Computed values

We ran RPBE on r2SCAN+rVV10 geometries on W single atom + 2 V_S (adjacent, both top layer) in free-standing 1H-MoS$_{2}$ monolayer (remark: the same calculation in r2SCAN+rVV10 missed its lab check) and found that its saddle-point energy for permeation relative to the free atom is -2.11 eV and its ΔE$_{TS}$ for passing through the sheet (ref. adatom on pristine sheet) is -0.81 eV.
When a single Pt adatom on suspended graphene with a tetravacancy made by removing one C atom and its three neighbours, each of its 6 edge atoms terminated by one H is calculated with r2SCAN+rVV10 (remark: this method missed its lab check; an electronic state is unsure), the saddle-point energy for permeation relative to the free atom is -2.48 eV, the ΔE$_{TS}$ for passing through the sheet (ref. bulk Pt) is 3.63 eV and the ΔE$_{TS}$ for passing through the sheet (ref. adatom on pristine sheet) is -0.73 eV.
We ran RPBE on r2SCAN+rVV10 geometries on one Na atom on defect-free freestanding single-layer 1T-HfS$_{2}$ (remark: the same calculation in r2SCAN+rVV10 missed its lab check; may not be converged) and found that its saddle-point energy for permeation relative to the free atom is 2.76 eV.